| Compound | System | Method | Remark | E_vac(modified) − E_vac(unmodified), each relative to the potential deep in the slab [eV] |
|---|---|---|---|---|
| 2.7 nm⁻² HCl adsorbed on β-Si3N4(0001) with 6.0 nm⁻² OH and 6.0 nm⁻² NH | 1.50 nm² surface cell | RPBE//r²SCAN+rVV10 | a rebuilt layer, which a real surface needn't reach; the starting surface has a lower form | -0.85 |
| TiO2 (anatase) (001) surface, clean before treatment, with O loss of 7.0 atoms/nm² compensated by 2 F per lost O | 1.28 nm² surface cell | rev-vdW-DF2//r²SCAN+rVV10 | the starting surface has a lower form | 1.95 |